Relaxed structures from a DFT study of the etch step *Al + *NH2 + HCl(g) → *Al-Cl + NH3(g) (HCl turning NH2 into NH3; once the site has reacted with 2 HCl) on bare AlN(10-10)

They can include metastable forms, forms that only their symmetry keeps from distorting, and reference structures, such as a clean host or a free molecule. Many lattices were held, and may come from another functional. Learned potentials proposed many of the starting structures, and made any amorphous part.

A slab (48 Al, 3 Cl and 47 N atoms), relaxed in r2SCAN+rVV10 with the first 48 atoms held:
98
Lattice="10.556 0 0 -4.6852 8.7729 0 0 0 25" pbc="T T F"
N 8.3 0.931 6.001
N 0.482 2.393 6
N 3.22 3.856 6
N 5.958 5.318 6
N -1.861 6.78 6
N 0.877 8.242 6
Al 1.306 0.851 6.201
Al 4.044 2.313 6.201
Al 6.782 3.775 6.202
Al -1.037 5.237 6.201
Al 1.701 6.699 6.201
Al 4.439 8.161 6.201
Al 6.656 0.716 6.763
N 3.024 0.928 6.84
Al -1.162 2.178 6.763
N 5.762 2.39 6.84
Al 1.576 3.64 6.763
N -2.057 3.853 6.84
Al 4.313 5.102 6.763
N 0.681 5.315 6.84
Al -3.505 6.564 6.763
N 3.419 6.777 6.84
Al -0.767 8.026 6.763
N -4.399 8.239 6.84
N 6.92 0.221 8.64
N -0.898 1.683 8.64
N 1.84 3.146 8.64
N 4.577 4.608 8.64
N -3.241 6.07 8.64
N -0.503 7.532 8.64
Al -0.009 0.019 8.68
Al 2.728 1.482 8.68
Al 5.466 2.944 8.681
Al -2.352 4.406 8.681
Al 0.386 5.868 8.68
Al 3.124 7.33 8.68
Al 5.277 0.003 9.512
N 1.644 0.218 9.535
Al 8.015 1.465 9.512
N 4.381 1.68 9.535
Al 0.197 2.927 9.512
N 7.119 3.143 9.536
Al 2.934 4.389 9.512
N -0.699 4.605 9.535
Al 5.673 5.851 9.512
N 2.039 6.067 9.535
Al -2.146 7.314 9.512
N 4.777 7.529 9.535
Al 1.362 0.742 11.334
N 8.286 0.933 11.309
Al 4.112 2.188 11.345
N 0.477 2.408 11.302
Al 6.817 3.663 11.321
N 3.207 3.861 11.341
Al -0.976 5.136 11.322
N 5.947 5.355 11.335
Al 1.77 6.608 11.328
N -1.865 6.81 11.326
Al 4.498 8.038 11.336
N 0.854 8.277 11.353
Al 9.367 2.214 12.138
N 8.478 3.868 12.128
Al 6.659 0.755 12.233
N 5.747 2.411 12.211
Al 1.537 3.659 12.192
Al 4.293 5.14 12.196
N 0.689 5.331 12.155
Al -3.488 6.599 12.234
N 3.402 6.81 12.222
N -4.395 8.267 12.228
N 2.982 0.953 12.259
Al -0.799 8.04 12.255
N -0.895 1.714 13.906
Al 8.143 4.291 13.93
Al 10.387 0.004 13.978
Al 2.817 1.588 14.028
N 4.598 4.577 14.029
Al 0.52 5.838 13.96
N -3.2 6.022 14.025
N -0.457 7.477 14.049
N 6.965 0.225 14.101
Al 5.509 2.903 14.086
N 1.757 3.148 14.085
Al 3.138 7.305 14.115
Al 5.219 0.099 14.703
Al 2.886 4.49 14.682
N -0.782 4.755 14.713
Al 5.655 5.956 14.678
Al 8.047 1.599 14.85
N 7.131 3.117 14.824
N 4.796 7.495 14.84
N 4.401 1.668 14.852
Al -0.016 3.079 14.877
N 2.073 6.032 14.856
Al -1.682 6.448 15.07
Cl 1.597 0.277 15.354
Cl -0.896 2.164 16.772
Cl -1.822 6.726 17.168

A slab (48 Al, 3 Cl and 47 N atoms), relaxed in r2SCAN+rVV10 with the first 48 atoms held:
98
Lattice="10.556 0 0 -4.6852 8.7729 0 0 0 25" pbc="T T F"
N 8.3 0.931 6.001
N 0.482 2.393 6
N 3.22 3.856 6
N 5.958 5.318 6
N -1.861 6.78 6
N 0.877 8.242 6
Al 1.306 0.851 6.201
Al 4.044 2.313 6.201
Al 6.782 3.775 6.202
Al -1.037 5.237 6.201
Al 1.701 6.699 6.201
Al 4.439 8.161 6.201
Al 6.656 0.716 6.763
N 3.024 0.928 6.84
Al -1.162 2.178 6.763
N 5.762 2.39 6.84
Al 1.576 3.64 6.763
N -2.057 3.853 6.84
Al 4.313 5.102 6.763
N 0.681 5.315 6.84
Al -3.505 6.564 6.763
N 3.419 6.777 6.84
Al -0.767 8.026 6.763
N -4.399 8.239 6.84
N 6.92 0.221 8.64
N -0.898 1.683 8.64
N 1.84 3.146 8.64
N 4.577 4.608 8.64
N -3.241 6.07 8.64
N -0.503 7.532 8.64
Al -0.009 0.019 8.68
Al 2.728 1.482 8.68
Al 5.466 2.944 8.681
Al -2.352 4.406 8.681
Al 0.386 5.868 8.68
Al 3.124 7.33 8.68
Al 5.277 0.003 9.512
N 1.644 0.218 9.535
Al 8.015 1.465 9.512
N 4.381 1.68 9.535
Al 0.197 2.927 9.512
N 7.119 3.143 9.536
Al 2.934 4.389 9.512
N -0.699 4.605 9.535
Al 5.673 5.851 9.512
N 2.039 6.067 9.535
Al -2.146 7.314 9.512
N 4.777 7.529 9.535
Al 1.366 0.746 11.337
N 8.295 0.936 11.324
Al 4.114 2.193 11.343
N 0.477 2.414 11.316
Al 6.814 3.67 11.325
N 3.225 3.864 11.317
Al -0.983 5.133 11.32
N 5.945 5.359 11.344
Al 1.772 6.603 11.325
N -1.881 6.803 11.326
Al 4.505 8.03 11.34
N 0.841 8.266 11.336
Al -1.18 2.212 12.149
N 0.678 5.329 12.137
Al 6.628 0.75 12.189
N 2.983 0.953 12.25
N 5.75 2.421 12.213
Al 1.579 3.684 12.172
N 8.48 3.86 12.157
Al 4.286 5.121 12.237
Al -3.497 6.596 12.25
N 3.413 6.799 12.198
Al -0.815 8.039 12.243
N -4.393 8.283 12.253
Al 0.531 5.852 13.937
N 6.945 0.175 14.006
Al 2.841 1.614 14.019
N -0.887 1.721 14.025
N 1.817 3.185 13.999
Al 8.13 4.285 13.959
N -0.497 7.451 14.023
Al 5.73 8.759 14.019
Al 5.475 2.916 14.114
N 4.572 4.581 14.06
N 7.345 6.011 14.052
Al 3.143 7.266 14.072
Al 5.224 0.034 14.674
Al 7.938 1.55 14.666
Al 0.109 3.16 14.657
N -0.773 4.734 14.736
Al 5.628 5.943 14.708
N 4.436 1.6 14.802
N 2.054 6.063 14.808
N 4.785 7.499 14.846
N 7.131 3.091 14.853
Al 2.889 4.485 14.986
Al -1.685 6.452 15.078
Cl 1.569 0.375 15.421
Cl 2.96 3.755 16.996
Cl -1.839 6.727 17.164

A slab (48 Al, 3 Cl and 47 N atoms), relaxed in r2SCAN+rVV10 with the first 48 atoms held:
98
Lattice="10.556 0 0 -4.6852 8.7729 0 0 0 25" pbc="T T F"
N 8.3 0.931 6.001
N 0.482 2.393 6
N 3.22 3.856 6
N 5.958 5.318 6
N -1.861 6.78 6
N 0.877 8.242 6
Al 1.306 0.851 6.201
Al 4.044 2.313 6.201
Al 6.782 3.775 6.202
Al -1.037 5.237 6.201
Al 1.701 6.699 6.201
Al 4.439 8.161 6.201
Al 6.656 0.716 6.763
N 3.024 0.928 6.84
Al -1.162 2.178 6.763
N 5.762 2.39 6.84
Al 1.576 3.64 6.763
N -2.057 3.853 6.84
Al 4.313 5.102 6.763
N 0.681 5.315 6.84
Al -3.505 6.564 6.763
N 3.419 6.777 6.84
Al -0.767 8.026 6.763
N -4.399 8.239 6.84
N 6.92 0.221 8.64
N -0.898 1.683 8.64
N 1.84 3.146 8.64
N 4.577 4.608 8.64
N -3.241 6.07 8.64
N -0.503 7.532 8.64
Al -0.009 0.019 8.68
Al 2.728 1.482 8.68
Al 5.466 2.944 8.681
Al -2.352 4.406 8.681
Al 0.386 5.868 8.68
Al 3.124 7.33 8.68
Al 5.277 0.003 9.512
N 1.644 0.218 9.535
Al 8.015 1.465 9.512
N 4.381 1.68 9.535
Al 0.197 2.927 9.512
N 7.119 3.143 9.536
Al 2.934 4.389 9.512
N -0.699 4.605 9.535
Al 5.673 5.851 9.512
N 2.039 6.067 9.535
Al -2.146 7.314 9.512
N 4.777 7.529 9.535
Al 1.367 0.747 11.334
N 8.292 0.936 11.327
Al 4.109 2.199 11.344
N 0.487 2.413 11.311
Al 6.821 3.661 11.318
N 3.216 3.874 11.346
Al -0.98 5.132 11.324
N 5.94 5.343 11.31
Al 1.771 6.598 11.333
N -1.872 6.808 11.314
Al 4.495 8.035 11.34
N 0.841 8.265 11.349
N 8.494 3.836 12.122
Al 6.636 0.75 12.196
Al -1.157 2.202 12.173
N 5.744 2.42 12.219
Al 1.548 3.678 12.195
Al 4.319 5.139 12.233
N 0.675 5.343 12.172
Al -3.519 6.598 12.186
N 3.409 6.797 12.219
N -4.402 8.287 12.23
N 2.989 0.953 12.258
Al -0.818 8.033 12.252
Al 8.141 4.262 13.905
N 7.321 5.972 13.884
N 6.932 0.173 14.031
Al 2.824 1.61 14.02
N -0.86 1.731 14.021
N 1.787 3.172 14.045
Al 0.494 5.853 13.987
Al 5.72 8.764 14.004
Al 5.501 2.926 14.109
N 4.629 4.611 14.097
Al 3.159 7.272 14.101
N -0.509 7.476 14.088
Al 5.205 0.098 14.675
Al 7.982 1.538 14.683
Al 2.897 4.501 14.709
N -0.824 4.788 14.737
N 7.153 3.073 14.826
Al 5.748 5.975 14.85
N 4.796 7.503 14.849
N 4.407 1.668 14.854
N 2.059 6.039 14.862
Al 0.069 3.15 14.958
Al -1.822 6.423 14.981
Cl 1.672 0.206 15.338
Cl -3.211 6.111 16.792
Cl 0.286 2.724 17.036
